Computed values

PBEsol+D3(BJ) predicts that InAl2GaAs2Sb2 (Cm) has a hole mass (harmonic mean over directions) of 0.120 m_e.